[PET-OMAD-S (machine-learned potential)] tetragonal intermetallic Nb2Ru (space group I4/mmm, no. 139): bulk modulus = 206 GPa
[PET-MAD-S 1.6 (machine-learned potential)] rhombohedral RaBaSe2 (radium barium selenide) (space group R-3m, no. 166): bulk modulus = 35 GPa
[vdW-DF3-opt2] Sr6ZrO8 (space group Fm-3m): bulk modulus = 92 GPa
[rVV10] monoclinic KSnFI2 (space group P2_1/m, no. 11): bulk modulus = 17 GPa
[PBEsol] rhombohedral InGa4P2As3 (space group R3m, no. 160): bulk modulus = 71 GPa
[LDA] tetragonal Ba2SrCaTe4 (barium strontium calcium telluride) (space group I4/mmm, no. 139): bulk modulus = 39 GPa
[PBEsol] cubic intermetallic ScRhCu4 (space group F-43m, no. 216): bulk modulus = 163 GPa
[PBEsol] tetragonal intermetallic Sr2Zn3Al5 (space group P-4m2, no. 115): bulk modulus = 59 GPa
[HSE06] cubic intermetallic HfMnCuRh (space group F-43m, no. 216): bulk modulus = 146 GPa
[PET-OMAD-S (machine-learned potential)] orthorhombic In2Al2AsSb3 (space group Pmm2, no. 25): bulk modulus = 49 GPa
[PBEsol] monoclinic Y2La2ON3 (space group Pm, no. 6): bulk modulus = 150 GPa
[PET-OMAD-S (machine-learned potential)] rhombohedral Li2CaPbBr6 (lithium calcium lead bromide) (space group R3, no. 146): bulk modulus = 22 GPa
[PBEsol] rhombohedral PbZrO3 (space group R3c, no. 161): bulk modulus = 113 GPa [measured: PbZrO3 (orthorhombic (I), Pbam): bulk modulus 154 GPa (Birch-Murnaghan fit with K' fixed at 4, high-pressure X-ray diffraction)]
[optB86b-vdW] K2CaHfS4 (space group P2/m): bulk modulus = 48 GPa
[PET-OMAD-S (machine-learned potential)] In3AlAs2Sb2 (space group Fmm2): bulk modulus = 49 GPa
[PBEsol] orthorhombic Ta2WMoP4 (tantalum tungsten molybdenum phosphide) (space group Amm2, no. 38): bulk modulus = 231 GPa
[PBEsol] orthorhombic LaNiB2 (lanthanum nickel boride) (space group Amm2, no. 38): bulk modulus = 122 GPa
[PET-MAD-S 1.6 (machine-learned potential)] monoclinic InGaAl2P2Sb2 (space group Pm, no. 6): bulk modulus = 59 GPa
[PET-MAD-S 1.6+D3(BJ) (machine-learned potential)] rhombohedral NaBiSeTe (space group R3m, no. 160): bulk modulus = 34 GPa
[PBEsol] rhombohedral SrB2HfO6 (space group R-3c, no. 167): bulk modulus = 110 GPa
[MACE-MPA-0 (machine-learned potential)] trigonal intermetallic SrCaAg2Ga2 (space group P-3m1, no. 164): bulk modulus = 35 GPa
[PET-MAD-S 1.6 (machine-learned potential)] tetragonal LiZn2InO4 (lithium zinc indium oxide) (space group I-42m, no. 121): bulk modulus = 106 GPa
[rVV10] Hf2ZrSe5Te (space group Cm): bulk modulus = 33 GPa
[SevenNet-0 (machine-learned potential)] rhombohedral PdRuF6 (palladium ruthenium fluoride) (space group R-3, no. 148): bulk modulus = 17 GPa
[PET-MAD-S 1.6 (machine-learned potential)] orthorhombic TaTiGe2Si2 (space group Amm2, no. 38): bulk modulus = 139 GPa
[SevenNet-l3i5 (machine-learned potential)] tetragonal Al2GeS (space group I-42d, no. 122): bulk modulus = 65 GPa
[PBEsol] rhombohedral intermetallic Ir4Co (space group R-3m, no. 166): bulk modulus = 349 GPa
[rev-vdW-DF2] tetragonal YRh2PtB (yttrium rhodium platinum boride) (space group P4/mmm, no. 123): bulk modulus = 194 GPa
[PBEsol] tetragonal AgCd2TlSe4 (silver cadmium thallium selenide) (space group I-42m, no. 121): bulk modulus = 51 GPa
[PBEsol] K2InBiI5Br (space group P1): bulk modulus = 14 GPa
[PBEsol] triclinic K2LiInBr2Cl4 (space group P1, no. 1): bulk modulus = 11 GPa
[PET-MAD-S 1.6 (machine-learned potential)] tetragonal CaZnGe (calcium zinc germanide) (space group P4/nmm, no. 129): bulk modulus = 56 GPa